Formula & Case & Functional & Remark & Result \\
\hline
4H-SiC substrate with its polar faces covered by nitrided SiO2 & Si atom (bonded to 2 O at 1.64 to 1.68 Å, 1 N at 1.76 Å and 1 C at 1.92 Å; 1.8 Å from the defect's centre; 2.2 Å into the amorphous SiO2 from the interface at the Si face (0001) of 4H-SiC) at an O vacancy (charge +2; 2.0 Å into the amorphous SiO2 from the interface at the Si face (0001) of 4H-SiC) in a stack & r²SCAN ΔSCF on HSE06 geometries & atoms' shifts narrowly missed their lab check; one small model of the interface; atoms move off their sites; the frozen core made Si's shifts 12% too large in test molecules; includes this model's interface dipole & core-level Si 2p binding-energy shift (relative to the mean line inside the 4H-SiC without the defect) 2.13 eV \\
Si(001)–SiO2 interface & Si atom (bonded to 2 O at 1.62 to 1.63 Å and 2 Si at 2.40 to 2.43 Å; 1.4 Å from the defect's centre; 0.1 Å into the amorphous SiO2 from the interface) at an O vacancy (charge 0; 1.4 Å into the amorphous SiO2 from the interface) in a stack & PBEsol ΔSCF on HSE06 geometries & atoms' shifts narrowly missed their lab check; one small model of the interface; the frozen core made Si's shifts 12% too large in test molecules; includes this model's interface dipole & core-level Si 2p binding-energy shift (relative to the mean line inside the Si without the defect) 1.70 eV; initial-state part of the Si 2p shift (relative to the mean line inside the Si without the defect) 0.85 eV; final-state (screening) part of the Si 2p shift (relative to the mean line inside the Si without the defect) 0.85 eV \\